Calculated properties

* PbLa2Te (space group P4/mmm, No. 123): r2SCAN+rVV10 calculated band gap 0.00 eV
* VSnCuS4 (space group Imma, No. 74): r2SCAN shear modulus 42.0 GPa, Young's modulus 108 GPa, Poisson ratio 0.29, density 4.50 g/cm³, hydrostatic bulk modulus 85.5 GPa, universal anisotropy index 0.24
* Al4Pt3RuLa2 (space group P-4m2, No. 115): r2SCAN electrons per atom (filled shells, Pt 5d) 9.0, band centre from the Fermi level (filled shells, Pt 5d) -3.89 eV, electrons per atom (filled shells, Al 3p) 2.1, band centre from the Fermi level (filled shells, Al 3p) -3.19 eV
* MgAg3Na3Br8 (space group R-3m, No. 166): r2SCAN with spin–orbit coupling valence spin splitting 0.00 meV, valence spin splitting coefficient α 0.00 eV Å, conduction spin splitting 0.00 meV, conduction spin splitting coefficient α 0.00 eV Å
* PaFr2F6 (space group P-3m1, No. 164): r2SCAN calculated band gap 1.75 eV
* RhAuTe2 (space group R-3m, No. 166): r2SCAN+rVV10 mean Bader charge (Au) -0.18 e, mean Bader charge (Rh) -0.12 e, mean Bader charge (Te) 0.15 e
* CsAlBr4 (space group Pnma): HSE06 calculated least direct gap 5.63 eV, calculated band gap with spin-orbit coupling 5.56 eV
* Ga2CaAs2 (space group R-3m, No. 166): r2SCAN nearest neighbours (Ga–Ga) 2.43 Å, nearest neighbours (Ga–As) 2.52 Å, nearest neighbours (Ca–As) 3.00 Å